{"compound": "MgZnO2", "space_group": "#156", "method": "DFT-PBEsol", "remark": "doubtful: it includes the strain energy of another functional's geometry", "energy relative to the Cm phase [meV per atom]": 1.02}